First-principles data

With r2SCAN+rVV10 on rev-vdW-DF2 geometries, we obtain for an ordered monolayer of the phosphonic acid C2H7O3P (R-PO(OH)2 → RPO3H* + ½ H2, R = ethyl) on clean Ni(111) single-crystal surface (grafting density 3.85 molecules/nm², 1 per simulation cell) (remark: not checked against measurements) a monolayer formation energy per molecule from the uncoated substrate and the vapor (negative values favorable) of -1.95 eV and a work function of the surface without the monolayer of 5.01 eV.
With r2SCAN+rVV10 on rev-vdW-DF2 geometries, we obtain for an ordered monolayer of the sulfonic acid C6H6O3S (R-SO3H → RSO3* + ½ H2, R = phenyl) on clean Co(0001) single-crystal surface (grafting density 3.17 molecules/nm², 1 per simulation cell) (remark: not checked against measurements) a monolayer formation energy per molecule from the uncoated substrate and the vapor (negative values favorable) of -1.71 eV and a work function of the surface without the monolayer of 5.11 eV.
Calculations on an ordered monolayer of the aminosilane C16H37NSi (O-H* + R-SiMe2(NMe2) → O-SiMe2R* + HNMe2, R = dodecyl) on hydroxylated wurtzite ZnO(0001), with 5.6 bridging OH per nm² (grafting density 2.22 molecules/nm², 2 per simulation cell) with BEEF-vdW on rev-vdW-DF2 geometries (remark: not checked against measurements; the polar slab has an unscreened field) yield a monolayer formation energy per molecule from the uncoated substrate and the vapor (negative values favorable) of -1.47 eV.
With optB88-vdW on rev-vdW-DF2 geometries, we obtain for an ordered monolayer of the thiol C18H38S (R-SH → RS* + ½ H2, R = octadecyl) on bare WC(0001), ending in W (grafting density 3.9 molecules/nm², 2 per simulation cell) (remark: not checked against measurements) a monolayer formation energy per molecule from the uncoated substrate and the vapor (negative values favorable) of -4.56 eV.